amorphous ternary oxide containing indium and zinc in a mole ratio of 1 to 5, O atom (bonded to 4 Zn; 2.49 Å from the defect) at an O vacancy (charge +2; the missing O was bonded to 1 In and 3 Zn; nearest metals Zn at 2.2 Å, In at 2.3 Å, Zn at 2.3 Å, Zn at 2.5 Å and Zn at 3.3 Å); r²SCAN (remark: not checked against measurements; a learned potential made the glass; without the cell's charged background, about 0.2 eV higher per unit of positive charge; with the core hole its sign may differ); O 1s XPS binding energy shift (initial-state approximation) referenced to the mean of all O sites in the defect-free film: 0.28 eV; initial-state ΔBE(O 1s) vs. the same atom without the defect: 0.25 eV
In-Ga-Zn oxide (amorphous, 1:3:6 metal atomic ratio), O atom (bonded to 4 Zn; 3.19 Å from the defect) at interstitial H (charge +1; as a hydroxyl; nearest metals Ga at 2.4 Å, Zn at 2.6 Å, Zn at 2.6 Å, Ga at 2.8 Å and Zn at 3.1 Å); r²SCAN (remark: not checked against measurements; a learned potential made the glass; without the cell's charged background, about 0.2 eV higher per unit of positive charge; with the core hole its sign may differ); O 1s XPS binding energy shift (initial-state approximation) referenced to the mean of all O sites in the defect-free film: 0.19 eV; initial-state ΔBE(O 1s) vs. the same atom without the defect: -0.08 eV
amorphous ternary oxide containing indium and zinc in a mole ratio of 1 to 2, O atom (bonded to 2 In and 2 Zn; 3.36 Å from the defect) at an O vacancy holding two H (charge +2; as one H on metal and a hydroxyl; the missing O was bonded to 2 In and 1 Zn; nearest metals Zn at 1.9 Å, In at 2.0 Å, In at 2.0 Å, In at 3.2 Å and Zn at 3.9 Å); r²SCAN (remark: not checked against measurements; a learned potential made the glass; without the cell's charged background, about 0.2 eV higher per unit of positive charge; with the core hole its sign may differ); O 1s XPS binding energy shift (initial-state approximation) referenced to the mean of all O sites in the defect-free film: 0.00 eV; initial-state ΔBE(O 1s) vs. the same atom without the defect: -0.10 eV
amorphous Ga-Zn oxide (Ga:Zn = 2:1), O atom (bonded to 2 Ga and 1 Zn; to 2 Ga and 2 Zn without the defect; 2.68 Å from the defect) at an O vacancy holding one H (charge +1; as H on metal; the missing O was bonded to 2 Ga and 2 Zn; nearest metals Ga at 2.2 Å, Zn at 2.4 Å, Ga at 2.4 Å, Zn at 2.6 Å and Ga at 3.5 Å); r²SCAN (remark: not checked against measurements; a learned potential made the glass; without the cell's charged background, about 0.2 eV higher per unit of positive charge; with the core hole its sign may differ); O 1s XPS binding energy shift (initial-state approximation) referenced to the mean of all O sites in the defect-free film: 0.16 eV; initial-state ΔBE(O 1s) vs. the same atom without the defect: 0.20 eV
amorphous ternary oxide containing indium and zinc in a mole ratio of 2 to 1, O atom (bonded to 4 In and 1 Zn; to 3 In and 1 Zn without the defect; 2.93 Å from the defect) at interstitial H (charge -1; as H on metal; nearest metals In at 1.8 Å, In at 1.9 Å, In at 3.0 Å, In at 3.4 Å and Zn at 3.7 Å); r²SCAN (remark: not checked against measurements; a learned potential made the glass; usually not the lowest form at this charge; includes a lasting rearrangement of the glass; without the cell's charged background, about 0.2 eV higher per unit of positive charge; with the core hole its sign may differ); O 1s XPS binding energy shift (initial-state approximation) referenced to the mean of all O sites in the defect-free film: -0.02 eV; initial-state ΔBE(O 1s) vs. the same atom without the defect: 0.28 eV
amorphous In-Ga oxide (In:Ga = 2:1), O atom (bonded to 2 In and 1 Ga; 2.59 Å from the defect) at an O vacancy holding one H (charge -1; as H on metal; the missing O was bonded to 1 In and 2 Ga; nearest metals In at 1.7 Å, Ga at 1.9 Å, Ga at 2.4 Å, In at 3.2 Å and Ga at 3.4 Å); r²SCAN (remark: not checked against measurements; a learned potential made the glass; it may ionize in a larger cell; metals trap two of the electrons, and in HSE06 such forms are almost never as stable as charge +1; without the cell's charged background, about 0.2 eV higher per unit of positive charge; with the core hole its sign may differ); O 1s XPS binding energy shift (initial-state approximation) referenced to the mean of all O sites in the defect-free film: 0.03 eV; initial-state ΔBE(O 1s) vs. the same atom without the defect: -0.11 eV
amorphous ternary oxide containing indium and gallium in a mole ratio of 1 to 5, O atom (bonded to 3 Ga; to 2 Ga without the defect; 3.98 Å from the defect) at an O vacancy holding two H (charge +2; as one H on metal and a hydroxyl; the missing O was bonded to 1 In and 2 Ga; nearest metals Ga at 1.8 Å, Ga at 1.9 Å, In at 2.5 Å, Ga at 3.2 Å and Ga at 3.6 Å); r²SCAN (remark: not checked against measurements; a learned potential made the glass; without the cell's charged background, about 0.2 eV higher per unit of positive charge; with the core hole its sign may differ); O 1s XPS binding energy shift (initial-state approximation) referenced to the mean of all O sites in the defect-free film: -0.84 eV; initial-state ΔBE(O 1s) vs. the same atom without the defect: 0.65 eV
amorphous ternary oxide containing gallium and zinc in a mole ratio of 1 to 1, O atom (bonded to 4 Zn; 3.37 Å from the defect) at an O vacancy holding one H (charge +1; as H on metal; the missing O was bonded to 1 Ga and 3 Zn; nearest metals Zn at 1.9 Å, Zn at 1.9 Å, Ga at 2.0 Å, Zn at 2.4 Å and Zn at 3.7 Å); r²SCAN (remark: not checked against measurements; a learned potential made the glass; without the cell's charged background, about 0.2 eV higher per unit of positive charge; with the core hole its sign may differ); O 1s XPS binding energy shift (initial-state approximation) referenced to the mean of all O sites in the defect-free film: 0.46 eV; initial-state ΔBE(O 1s) vs. the same atom without the defect: 0.02 eV
amorphous In-Ga-Zn oxide (In:Ga:Zn = 2:1:2), O atom (bonded to 1 In and 3 Zn; 2.91 Å from the defect) at interstitial H (charge -1; as H on metal; nearest metals Zn at 1.7 Å, Zn at 1.7 Å, In at 3.2 Å, In at 3.2 Å and Zn at 3.5 Å); r²SCAN (remark: not checked against measurements; a learned potential made the glass; usually not the lowest form at this charge; without the cell's charged background, about 0.2 eV higher per unit of positive charge; with the core hole its sign may differ); O 1s XPS binding energy shift (initial-state approximation) referenced to the mean of all O sites in the defect-free film: 0.16 eV; initial-state ΔBE(O 1s) vs. the same atom without the defect: -0.02 eV
amorphous In-Ga oxide (In:Ga = 1:1), O atom (bonded to 1 In and 2 Ga; 3.11 Å from the defect) at two interstitial H from a split H2 (charge 0; as one H on metal and a hydroxyl; the metals nearest to either H are In at 1.8 Å, Ga at 2.3 Å, In at 2.7 Å, In at 2.7 Å and In at 2.8 Å); r²SCAN (remark: not checked against measurements; a learned potential made the glass; with the core hole its sign may differ); O 1s XPS binding energy shift (initial-state approximation) referenced to the mean of all O sites in the defect-free film: 0.19 eV; initial-state ΔBE(O 1s) vs. the same atom without the defect: 0.03 eV
amorphous InGaZnO4 (cooled at 3 K/ps), O atom (bonded to 1 In, 1 Ga and 2 Zn; 3.75 Å from the defect) at interstitial H (charge -1; as H on metal; nearest metals In at 1.8 Å, Zn at 2.5 Å, Ga at 2.9 Å, In at 3.1 Å and Ga at 3.1 Å); r²SCAN (remark: not checked against measurements; a learned potential made the glass; usually not the lowest form at this charge; includes a lasting rearrangement of the glass; without the cell's charged background, about 0.2 eV higher per unit of positive charge; with the core hole its sign may differ); O 1s XPS binding energy shift (initial-state approximation) referenced to the mean of all O sites in the defect-free film: 0.39 eV; initial-state ΔBE(O 1s) vs. the same atom without the defect: 0.04 eV
In-Ga-Zn oxide (amorphous, 3:1:2 metal atomic ratio), O atom (bonded to 2 In and 1 Ga; 2.62 Å from the defect) at an O vacancy holding two H (charge 0; as two H on metals; the missing O was bonded to 4 In; nearest metals In at 2.1 Å, In at 2.2 Å, In at 2.5 Å, In at 2.5 Å and Ga at 3.6 Å); r²SCAN (remark: not checked against measurements; a learned potential made the glass; with the core hole its sign may differ); O 1s XPS binding energy shift (initial-state approximation) referenced to the mean of all O sites in the defect-free film: 0.47 eV; initial-state ΔBE(O 1s) vs. the same atom without the defect: 0.42 eV
amorphous ternary oxide containing indium and gallium in a mole ratio of 1 to 2, O atom (bonded to 1 In and 3 Ga; 2.75 Å from the defect) at an O vacancy (charge +2; the missing O was bonded to 1 In and 2 Ga; nearest metals In at 2.4 Å, Ga at 2.5 Å, Ga at 2.6 Å, Ga at 2.8 Å and Ga at 3.2 Å); r²SCAN (remark: not checked against measurements; a learned potential made the glass; includes a lasting rearrangement of the glass; without the cell's charged background, about 0.2 eV higher per unit of positive charge; with the core hole its sign may differ); O 1s XPS binding energy shift (initial-state approximation) referenced to the mean of all O sites in the defect-free film: 0.10 eV; initial-state ΔBE(O 1s) vs. the same atom without the defect: 0.04 eV
amorphous In-Ga-Zn oxide (In:Ga:Zn = 3:1:1), O atom (neighbours In at 2.07 Å (which has 5 O), In at 2.10 Å (6 O), In at 2.10 Å (5 O)), defect-free, quenched sample 5; r²SCAN (remark: not checked against measurements; a learned potential made the glass); O 1s XPS binding energy shift (initial-state approximation) referenced to the mean of all O sites in the defect-free film: -0.55 eV
In-Ga-Zn oxide (amorphous, 2:1:3 metal atomic ratio), O atom (bonded to 2 In and 2 Zn; 3.63 Å from the defect) at an O vacancy holding two H (charge +2; as one H on metal and a hydroxyl; the missing O was bonded to 2 In and 2 Zn; nearest metals In at 2.1 Å, In at 2.2 Å, Zn at 2.6 Å, Zn at 3.1 Å and Zn at 3.2 Å); r²SCAN (remark: not checked against measurements; a learned potential made the glass; without the cell's charged background, about 0.2 eV higher per unit of positive charge; with the core hole its sign may differ); O 1s XPS binding energy shift (initial-state approximation) referenced to the mean of all O sites in the defect-free film: 0.01 eV; initial-state ΔBE(O 1s) vs. the same atom without the defect: 0.05 eV
amorphous ternary oxide containing indium and zinc in a mole ratio of 5 to 1, O atom (bonded to 3 In and 1 Zn; 2.81 Å from the defect) (the lower in shift of 2 such) at an O vacancy with one H 4.1 Å away (charge +1; as H on metal; the missing O was bonded to 4 In; the metals nearest to the vacant site are In at 2.2 Å, In at 2.3 Å, In at 2.5 Å, In at 2.7 Å and Zn at 2.9 Å); r²SCAN (remark: not checked against measurements; a learned potential made the glass; without the cell's charged background, about 0.2 eV higher per unit of positive charge; with the core hole its sign may differ); O 1s XPS binding energy shift (initial-state approximation) referenced to the mean of all O sites in the defect-free film: 0.13 eV; initial-state ΔBE(O 1s) vs. the same atom without the defect: 0.16 eV
a-In₂O₃, O atom (bonded to 4 In; 3.96 Å from the defect) at an O vacancy holding two H (charge 0; as two H on metals; the missing O was bonded to 4 In; nearest metals In at 2.1 Å, In at 2.2 Å, In at 2.4 Å, In at 2.9 Å and In at 3.9 Å); r²SCAN (remark: not checked against measurements; a learned potential made the glass; with the core hole its sign may differ); O 1s XPS binding energy shift (initial-state approximation) referenced to the mean of all O sites in the defect-free film: -0.11 eV; initial-state ΔBE(O 1s) vs. the same atom without the defect: -0.03 eV
amorphous ternary oxide containing indium and zinc in a mole ratio of 1 to 3, O atom (bonded to 5 Zn; 2.96 Å from the defect) at interstitial H (charge -1; as H on metal; nearest metals Zn at 1.5 Å, Zn at 1.8 Å, Zn at 2.1 Å, Zn at 2.7 Å and Zn at 3.1 Å); r²SCAN (remark: not checked against measurements; a learned potential made the glass; usually not the lowest form at this charge; without the cell's charged background, about 0.2 eV higher per unit of positive charge; with the core hole its sign may differ); O 1s XPS binding energy shift (initial-state approximation) referenced to the mean of all O sites in the defect-free film: -0.02 eV; initial-state ΔBE(O 1s) vs. the same atom without the defect: 0.04 eV
In-Ga-Zn oxide (amorphous, 1:4:1 metal atomic ratio), O atom (bonded to 1 In and 2 Ga; 3.73 Å from the defect) at interstitial H (charge -1; as a hydroxyl; nearest metals Ga at 2.4 Å, In at 2.4 Å, Ga at 2.5 Å, Zn at 2.6 Å and Ga at 2.7 Å); r²SCAN (remark: not checked against measurements; a learned potential made the glass; metals trap two of the electrons, and in HSE06 such forms are almost never as stable as charge +1; without the cell's charged background, about 0.2 eV higher per unit of positive charge; with the core hole its sign may differ); O 1s XPS binding energy shift (initial-state approximation) referenced to the mean of all O sites in the defect-free film: 0.09 eV; initial-state ΔBE(O 1s) vs. the same atom without the defect: -0.40 eV
amorphous In-Ga-Zn oxide (In:Ga:Zn = 2:3:1), O atom (bonded to 2 Ga and 1 Zn; 2.66 Å from the defect) at an O vacancy with one H 2.0 Å away (charge -1; as H on metal; the missing O was bonded to 1 In and 2 Ga; the metals nearest to the vacant site are In at 1.5 Å, Ga at 2.0 Å, Ga at 2.6 Å, Zn at 3.3 Å and Ga at 3.4 Å); r²SCAN (remark: not checked against measurements; a learned potential made the glass; it may ionize in a larger cell; metals trap two of the electrons, and in HSE06 such forms are almost never as stable as charge +1; without the cell's charged background, about 0.2 eV higher per unit of positive charge; with the core hole its sign may differ); O 1s XPS binding energy shift (initial-state approximation) referenced to the mean of all O sites in the defect-free film: -0.38 eV; initial-state ΔBE(O 1s) vs. the same atom without the defect: 0.18 eV
In-Ga-Zn oxide (amorphous, 5:1:6 metal atomic ratio), O atom (bonded to 3 In and 1 Zn; 3.56 Å from the defect) at interstitial H (charge +1; as a hydroxyl; nearest metals Zn at 2.5 Å, Zn at 2.5 Å, Zn at 2.5 Å, Zn at 2.6 Å and Zn at 2.8 Å); r²SCAN (remark: not checked against measurements; a learned potential made the glass; includes a lasting rearrangement of the glass; without the cell's charged background, about 0.2 eV higher per unit of positive charge; with the core hole its sign may differ); O 1s XPS binding energy shift (initial-state approximation) referenced to the mean of all O sites in the defect-free film: 0.34 eV; initial-state ΔBE(O 1s) vs. the same atom without the defect: 0.03 eV
In-Ga-Zn oxide (amorphous, 2:1:1 metal atomic ratio), O atom (bonded to 3 In and 1 Ga; 2.48 Å from the defect) at an O vacancy holding one H (charge -1; as H on metal; the missing O was bonded to 3 In and 1 Zn; nearest metals Zn at 1.7 Å, In at 1.9 Å, In at 2.0 Å, In at 2.4 Å and Ga at 3.7 Å); r²SCAN (remark: not checked against measurements; a learned potential made the glass; it may ionize in a larger cell; metals trap two of the electrons, and in HSE06 such forms are almost never as stable as charge +1; without the cell's charged background, about 0.2 eV higher per unit of positive charge; with the core hole its sign may differ); O 1s XPS binding energy shift (initial-state approximation) referenced to the mean of all O sites in the defect-free film: 0.21 eV; initial-state ΔBE(O 1s) vs. the same atom without the defect: -0.14 eV
a-Ga₂O₃, O atom (bonded to 3 Ga; 3.65 Å from the defect) at an O vacancy (charge 0; the missing O was bonded to 3 Ga; nearest metals Ga at 1.7 Å, Ga at 1.7 Å, Ga at 2.1 Å, Ga at 3.1 Å and Ga at 3.2 Å); r²SCAN (remark: not checked against measurements; a learned potential made the glass; with the core hole its sign may differ); O 1s XPS binding energy shift (initial-state approximation) referenced to the mean of all O sites in the defect-free film: -0.47 eV; initial-state ΔBE(O 1s) vs. the same atom without the defect: -0.07 eV
In-Ga-Zn oxide (amorphous, 1:2:1 metal atomic ratio), O atom (bonded to 1 In, 1 Ga and 1 Zn; 3.15 Å from the defect) at an O vacancy holding one H (charge +1; as H on metal; the missing O was bonded to 1 In and 2 Ga; nearest metals Ga at 1.7 Å, In at 2.7 Å, Ga at 2.9 Å, Ga at 3.0 Å and Zn at 3.1 Å); r²SCAN (remark: not checked against measurements; a learned potential made the glass; without the cell's charged background, about 0.2 eV higher per unit of positive charge; with the core hole its sign may differ); O 1s XPS binding energy shift (initial-state approximation) referenced to the mean of all O sites in the defect-free film: -0.03 eV; initial-state ΔBE(O 1s) vs. the same atom without the defect: 0.08 eV